Q: What does GGA-PBEsol give for a (101̄0) slab of MnNiSe₂ (space group No. 164) (6.3 Å thick layer)?
A: The surface energy σ is 0.6 J m⁻².

Task: estimate the MACE-MPA-0 (machine-learned potential) result for a (3 1 1) slab of L12 Pt₃Al (5.8 Å thick layer) (remark: doubtful: the cells may differ in a second way, such as a distortion that only some of them made, so their differences needn't come from the stated change).
Answer: surface energy σ 1.9 J m⁻²

Task: estimate the HSE06 result for the (0001) surface of Mg4Cu2Zn (space group R-3m) (21.1 Å film) (remark: doubtful: it includes the strain energy of another functional's geometry).
Answer: surface energy σ 0.8 J m⁻²

Task: estimate the r²SCAN result for a (0 1 0) slab of La₂ZnTiO₆ (space group No. 14) (11.2 Å thick layer).
Answer: surface energy σ 1.1 J m⁻²

Task: estimate the BEEF-vdW result for a (0 1 0) slab of Ta₃Mo (space group No. 11) (9.2 Å thick layer) (remark: doubtful: it includes the strain energy of another functional's geometry).
Answer: surface energy σ 2.6 J m⁻²

Task: estimate the PET-OMat-S (machine-learned potential) result for a (1 0 0) slab of MoCoNi₂ (space group No. 139) (7.0 Å thick layer).
Answer: surface energy σ 2.7 J m⁻²

Q: What does LDA give for a (1 1 0) slab of Y₃Te₂Se (space group No. 139) (8.9 Å thick layer) (remark: doubtful: it includes the strain energy of another functional's geometry)?
A: The surface energy σ is 0.6 J m⁻².

Q: What does PET-MAD-S 1.6 (machine-learned potential) give for a (112̄0) slab of LaRu (space group No. 194) (9.7 Å thick layer)?
A: The surface energy σ is 1.0 J m⁻².

Task: estimate the r²SCAN result for the (001) surface of Ni4InSn6 (space group I-42m) (4.7 Å film).
Answer: surface energy σ 0.8 J m⁻²

Task: estimate the vdW-DF-cx result for a (1 0 1) slab of Z phase (NbCrN) (11.1 Å thick layer) (remark: doubtful: it includes the strain energy of another functional's geometry).
Answer: surface energy σ 3.9 J m⁻²

Q: What does GGA-PBEsol give for a (1 0 0) slab of Mg₅Sc₃ (space group No. 139) (12.6 Å thick layer)?
A: The surface energy σ is 1.1 J m⁻².

Task: estimate the HSE06 result for a (101̄0) slab of ordered Pb₂CdSe₂.₅Te₀.₅ (space group No. 164) (7.4 Å thick layer).
Answer: surface energy σ 0.3 J m⁻²